formula	space group	system	method	remark	substitutional energy [eV]
Ga$_4$HgP$_4$Se	Cm	Sn replacing P (site 1 of 4), substitution level 1/12	DFT-LDA	doubtful: it includes the strain energy of another functional's geometry	1.50
Ba2LaAg5S6	C2/m	Te substituting for S (next to 5 Ag), 1 in 12	DFT (PBEsol)	doubtful: it relaxed to a cell whose proportions differ from the given one's by over 8%	0.65
Sc3SnCN	P-3m1	S substituting for N, 1 in 6	DFT (r2SCAN)	-	0.60
D022 HfGa3	I4/mmm	Sn substituting for Ga (site 2 of 2), 1 in 27	DFT (PBEsol)	-	0.25
tin germanide (SnGe$_4$)	Cm	Al replacing Sn (site 1 of 2), substitution level 1/6	r2SCAN+D3(BJ)	doubtful: it includes the strain energy of another functional's geometry	0.06
AgAlTe2	I-42d	Ta substituting for Al, 1 in 8	DFT (PBEsol)	-	2.75
GaIn$_6$P$_5$As$_2$	Cm	Te replacing As (site 1 of 2), substitution level 1/6	DFT (PBEsol)	-	0.64
SrMg$_6$Al$_2$ intermetallic	P4/mmm	Ca replacing Sr, substitution level 1/4	MACE-MPA-0 (machine-learned potential)	-	0.16
AuIn	P63/mmc	Hg substituting for In, 1 in 16	DFT (r2SCAN)	-	0.64
Sr$_5$Al$_5$Sn intermetallic	P-6m2	Pb replacing Al (3-fold site), substitution level 1/20	hybrid DFT (HSE06)	-	-0.49
Mg$_9$In$_4$ intermetallic	I4/m	Ca replacing Mg (site 3 of 3), substitution level 1/27	DFT (PBEsol)	-	-0.31
cadmium indium selenide (CdIn$_2$Se$_4$)	Fmm2	Pb replacing In (site 2 of 2), substitution level 1/8	vdW-DF3-opt1	doubtful: it includes the strain energy of another functional's geometry	1.19